Calculated properties

We ran DFT-PBEsol on the band of the rock of CH3 bonded to Si (mixed with the bend of OH bonded to two Al; the higher in wavenumber of 2 such; 4 modes per cell) at the reacting site after the step O-H* + SiMe2(NMe2)2 → O-SiMe2(NMe2)* + HNMe2 on hydroxylated alpha-Al2O3 (0001) carrying 15.3 × 10¹⁴ bridging OH/cm² (1.4 nm² cell) (remark: not checked against measurements; the product may have lower forms; rough, from few k-points) and found that its in-plane IR intensity per cell (x + y) is 930 km/mol.
When the band of the antisymmetric C-H stretch of CH3 bonded to O (mixed with the symmetric C-H stretch of CH3 bonded to C; 2 modes per cell) at the reacting site after the step N-H* + Hf(MeCp)2Me(OMe) → N-Hf(MeCp)2(OMe)* + CH4 on β-Si3N4(0001) with 6.0 NH2/nm² and 6.0 NH/nm² (1.5 nm² cell) is calculated with rev-vdW-DF2 (remark: not checked against measurements; the product may have lower forms), the IR intensity per cell with the field normal to the surface is 23 km/mol.
We ran r2SCAN+rVV10 on the band of the antisymmetric Hf-Cl stretch of Cl bonded to Hf (mixed with the torsion of OH bonded to Si; one mode per cell) at the reacting site before the step O-HfCl3* + N2H4 → O-HfCl2(NHNH2)* + HCl (earlier: HfCl4 binds at O-H and loses Cl as HCl) on hydroxylated α-cristobalite SiO2(101) (single silanols, 4.9 OH/nm²) (1.6 nm² cell) (remark: not checked against measurements; less sure, as it couples to atoms that were held) and found that its IR intensity per cell with the field normal to the surface is 3.8 km/mol.
We ran DFT-PBEsol on the band of the rock of BH2 bonded to Ge and Si (one mode per cell) at the reacting site after the step BH3(g) → BH2* + H* (at the two atoms of one dimer (bare Si and bare Ge)) on otherwise H-terminated Si(001)-2×1 (2.4 nm² cell) (remark: not checked against measurements; the product may have lower forms; rough, from few k-points) and found that its in-plane IR intensity per cell (x + y) is 12 km/mol.
We ran DFT-PBEsol on the band of the C-C stretch of CH3 bonded to C (mixed with the N-C stretch of CH3 bonded to N; the higher in wavenumber of 2 such; one mode per cell) at the reacting site after the step O-H* + Hf(NEtMe)4 → O-Hf(NEtMe)3* + HNEtMe on Ge(100)-(2×1) with coadsorbed OH and H (one pair per dimer, all OH along one edge of the dimer row) (1.3 nm² cell) (remark: not checked against measurements; the product may have lower forms; rough, from few k-points) and found that its in-plane IR intensity per cell (x + y) is 40 km/mol.
When the band of the O-H stretch of hydrogen-bonded OH bonded to two Hf (one mode per cell) at the reacting site before the step Mo(CO)6 → Mo(CO)5* + CO on hydroxylated monoclinic HfO2(-111), with 2.3 terminal OH and 2.3 bridging OH per nm² (1.3 nm² cell) is calculated with r2SCAN+rVV10 (remark: not checked against measurements), the IR intensity per cell with the field normal to the surface is 38 km/mol.
We ran DFT-PBEsol on the band of the bend of SiH bonded to three C (8 modes per cell) at the reacting site after the step Si-H* + MoO2Cl2 → Si-MoO2Cl* + HCl on 4H-SiC(0001):H (1 H per top Si) (1.0 nm² cell) (remark: not checked against measurements; the product may have lower forms; less sure, as it couples to atoms that were held) and found that its IR intensity per cell with the field normal to the surface is 0.4 km/mol.
When the band of the bend of CH bonded to two C and Ru (mixed with the bend of NH bonded to C and Ru; C-C stretch of CH bonded to two C and Ru; the 7th highest in wavenumber of 7 such; 5 modes per cell) at the reacting site after the step aniline → NHPh* + H* (aniline dissociates at a bond to H) on clean Ru(0001) surface (1.0 nm² cell) is calculated with r2SCAN+rVV10 (remark: not checked against measurements; the product may have lower forms), the IR intensity per cell with the field normal to the surface is 43 km/mol.